DFT results

With HISS, we obtain for ZrNbZn6 (space group Amm2) a density of states within about 0.4 eV of the Fermi energy of 0.387 states/eV per atom.
With DFT-r2SCAN, we obtain for Zr4PdPt3Ge4 (space group Pm) (remark: doubtful: the average over energy may be far from the value at the Fermi level itself, and can even change the other way) a density of states within about 0.4 eV of the Fermi energy of 0.248 states/eV per atom.
With DFT-PBEsol, we obtain for Ni₂CuPtFe (space group Cm) (R3m-ordered, unlike-pair fraction 20%) a density of states within about 0.4 eV of the Fermi energy of 1.167 states/eV per atom, a spin polarisation in the vicinity of the Fermi level of -48.86 %, a largest atomic spin magnetic moment of 2.654 Bohr magnetons and an E_rel (reference: Pm ordering, 47% unlike pairs) of 18.35 meV per atom.
With optPBE-vdW, we obtain for NiCu₂Co₂ (space group P1̄) (P1̄-ordered, unlike-pair fraction 50%) a density of states within about 0.4 eV of the Fermi energy of 1.096 states/eV per atom, a spin polarisation in the vicinity of the Fermi level of -60.87 % and a largest atomic spin magnetic moment of 1.526 Bohr magnetons.